Calculated properties

LiSr₄B₃N₆ (No. 229) by r²SCAN => density ρ 3.81 g/cm3, formation energy ΔE_cp relative to the most competing phases -39 meV/atom, crystal binding energy relative to isolated atoms 5.28 eV atom⁻¹ [experiment: density 3.797 g/cm³ (cubic, X-ray density)]
La₄NiSi₅O₁₈ (No. 6) by r²SCAN => density ρ 4.35 g/cm3, crystal binding energy relative to isolated atoms 6.43 eV atom⁻¹